Q: What does one-shot HSE06 on r²SCAN+rVV10 orbitals and geometries give for an m-HfO2 (010) slab in vacuum (P21/c, 6 cation layers) (bare slab subjected to a biaxial strain of +1.5%) (remark: not checked against measurements; the k-mesh can miss a band edge)?
A: The average bulk-based EA of the two surfaces is 3.18 eV.

Q: What does one-shot HSE06 on r²SCAN+rVV10 orbitals and geometries give for a slab model of the orthorhombic Pca21 ZrO2 (110) surface (free-standing, 8 cation layers) (polar direction c, surface excess of 1 O per 37 Å² on each side, as peroxo species) (remark: not checked against measurements; the k-mesh can miss a band edge)?
A: The average bulk-based EA of the two surfaces is 1.77 eV.

Task: estimate the r²SCAN+rVV10 result for a slab model of the orthorhombic Pca21 Hf0.5Zr0.5O2 (110) surface (free-standing, 8 cation layers) (polar axis c, Hf and Zr in alternate planes, in-plane lattice relaxed, with areas as cut, bare) (remark: not checked against measurements; the k-mesh can miss a band edge).
Answer: average bulk-based EA of the two surfaces 1.65 eV

Task: estimate the one-shot HSE06 on r²SCAN+rVV10 orbitals and geometries result for a substrate-free TiO2 film (tetragonal rutile, P42/mnm) with (100) orientation and 6 layers of cations (2×2 cell, with 1 × (O replaced by 2 F) on each face per 54 Å² cell) (remark: not checked against measurements; one-shot gaps come out too wide in this compound; the k-mesh can miss a band edge).
Answer: electron affinity E_ea of the termination with the higher vacuum energy 4.63 eV, E_vac − E_CBM on the side where the vacuum level is lower 4.60 eV and computed band gap (counting any surface states) 4.21 eV